Calculated properties

r²SCAN predicts that a substitutional Sc impurity at the Si site next to a substitutional B impurity at the Si site in 4H-silicon carbide (#186) (4H polytype, 0 charge state, C1 symmetry) has a mean distance from B to 2 C neighbours (for the defect's B) of 1.641 Å and a net spin moment of 0 μB.